First-principles data

Calculations on C14 HfAl2 (space group P63/mmc, #194) with MACE-MPA-0 (machine-learned potential) yield a volume per atom of 17.4 Å³/atom. With GGA-PBE, we obtain for L1₀-ordered AgAu a volume per atom of 17.8 Å³/atom.